Calculated properties

According to r2SCAN meta-GGA, Au on Sc's site in cubic Sc2O3 [Ia-3] (on the 24d site with 6 O neighbours at a mean 2.12 Å) has a Bader charge of the Au atom in charge state +2 of 1.65 e, a Bader charge of the Au atom in charge state 0 of 1.18 e and a Bader charge of the Au atom in charge state -2 of 0.38 e.

According to DFT (PBEsol), the band of the rock of CH3 bonded to C (mixed with the O-C stretch of CH2 bonded to C and O; C-C stretch of CH3 bonded to C; the 2nd highest in wavenumber of 3 such; one mode per cell) at the reacting site after the step O-H* + Hf(OEt)4 → O-Hf(OEt)3* + EtOH on hydroxylated (101) face of α-cristobalite SiO2 with 4.9 OH nm⁻² present as single silanols (1.6 nm² supercell) (remark: not checked against measurements; the product may have lower forms; rough, from few k-points) has an infrared band strength per cell, summed over the two in-plane axes of 290 km/mol.

According to HSE06 + transition-state theory with r2SCAN prefactors, interstitial H in amorphous Sn-Zn oxide (Sn:Zn = 1:1) (mean over samples) (remark: a learned potential made the glass; the activation energy is too high, to judge by measurements on In-Ga-Zn oxides) has an activation energy of the defect's diffusivity at charge +1, 100 to 400 °C of 1.17 eV.

According to ωB97M-V/SMD//B3LYP-D4 with 12 explicit outer waters and a learned potential's vibrations, the aqueous conversion of [Ba(C2H5O7P2)(H2O)6]⁻ (tricapped trigonal prismatic, singlet, ligand bound by 3 phosphoryl O, protonated at alcohol O and phosphoryl O) to [Ba(C2H5O7P2)(H2O)5]⁻ (dodecahedral, singlet, ligand bound by 3 phosphoryl O, protonated at alcohol O and phosphoryl O) (balanced by liquid water; ligand, in any protonation state: 1-hydroxyethane-1,1-diphosphonate) (remark: not checked against measurements; unsure by about 10 kJ/mol) has a standard Gibbs energy difference (products − reactants) at 25 °C of 13.0 kJ mol⁻¹.

According to harmonic transition-state theory on optB88-vdW//rev-vdW-DF2, HCOOH* dissociation to CHOH* and O* on the Rh(111) surface at a Cp precoverage of 1.3 nm⁻² (1.57 nm² surface supercell) (remark: the same calculation in rev-vdW-DF2 missed its lab check on clean surfaces' barriers) has a log10 of the forward rate coefficient in s⁻¹ at 200 °C of 2.2, a log10 of the forward rate coefficient in s⁻¹ at 300 °C of 3.9, a log10 of the forward rate coefficient in s⁻¹ at 400 °C of 5.1 and a log10 of the site-normalized backward rate constant in s⁻¹ at unit coverages, 300 °C of 5.9.

At the DD-r2SCAN level, As on Si's site next to interstitial N in diamond cubic Si [Fd-3m] (net spin 1 μB at charge +1 and 0 μB at charge 0) (remark: one charge is never the lowest (negative U); such values missed their lab check) shows a photon energy of vertical emission on electron capture at charge +1, if radiative of 0.63 eV and a vertical photoionisation energy for hole release from charge state +1 of 0.52 eV.

According to r2SCAN meta-GGA, Co substituting for Al at an a-type threading edge dislocation (TED) in hexagonal aluminum nitride (AlN) [#186] (Burgers vector 1/3⟨11-20⟩, line along [0001], glide plane (1-100), core structure: 4 ring, one defect per 10.0 Å of line) (remark: this method missed its lab check in Si; the clean core has a lower form, which was corrected for) has a segregation energy to the dislocation for charge state -1, sign chosen so that positive means attraction of 1.32 eV, a segregation energy to the dislocation for charge state +1, sign chosen so that positive means attraction of 1.51 eV and a segregation energy to the dislocation for charge state 0, sign chosen so that positive means attraction of 1.35 eV.

At the r2SCAN+rVV10 level, the reaction I(g) → I(surface) on initially bare Ru(10-10), after adsorbing 8.7 I per nm² (0.92 nm² cell) (remark: this method missed its lab check; its electronic state is in doubt; r2SCAN+rVV10's magnetism here may be an artefact) shows a mean ΔE_rxn from zero up to this coverage of -3.15 eV.

According to TASK, Fe on Ga's site near the interface of amorphous SiO2 on amorphous InGaZnO4 (model 2) (4.1 Å into the amorphous InGaZnO4 from interface 1) (remark: one site in one model; one charge is only metastable; the glass itself may hold the carrier; includes a wider rearrangement of the stack; an unsure charge correction) has an Et − Ev (+2/+1), a-InGaZnO4 of -0.30 eV.

At the r2SCAN meta-GGA level, an O atom (bonded to 3 In and 1 Ga at 1.89 to 2.49 Å) in non-crystalline In-Ga oxide of metal composition In:Ga = 1:1 (defect-free, melt-quenched sample 7) (remark: such values missed their lab check; a learned potential made the glass) shows a C_Q(¹⁷O) of -2.26 MHz and an EFG asymmetry parameter η of 0.59.

According to r2SCAN+rVV10, the band of the rock of CH3 bonded to Al (2 modes per cell) at the reacting site after the step O-H* + O-AlMe2* → (O)2AlMe* + CH4 (earlier: AlMe3 monomer binds at O-H and loses Me as CH4) on amorphous InGaZnO4 with 6.9 OH per nm² (1.2 nm² cell) (remark: not checked against measurements; one small patch, and a learned potential made the glass; noisy force constants; the product may have lower forms) has an IIR per cell (E ⊥ surface) of 14 km/mol.

According to HSE06 on r2SCAN geometries, a Zn atom (neighbours O at 1.92, 1.93, 2.02 and 2.03 Å; nearest metal Zn at 2.74 Å; 2.27 Å from the defect) at interstitial H (charge +1; as a hydroxyl; nearest metals Zn at 2.3 Å, In at 2.4 Å, In at 2.6 Å, In at 2.7 Å and In at 3.5 Å) in amorphous mixed oxide of indium, gallium and zinc in the atomic proportions 3:2:1 (remark: such values missed their lab check; a learned potential made the glass) has a C_Q (e²qQ/h) of ⁶⁷Zn of -23.3 MHz and an EFG asymmetry parameter η of 0.84.